DFT results

Bi1 Si2 Sr5 (I4/mcm) by r²SCAN+rVV10 → width of the photon-energy interval showing hyperbolic behaviour 0.00 eV, C*$_{ab}$ 4, CIE L* 71.4, colour coordinate a* -3, CIELAB yellow-blue coordinate b* 1, fraction of incident solar radiation absorbed by a flat surface 61 %